Simulation summary

- TaWGeSi3 (P4mm), under biaxial strain of +0.8% in the (100) plane: rev-vdW-DF2 density of states within about 0.2 eV of the Fermi level 0.232 states/eV per atom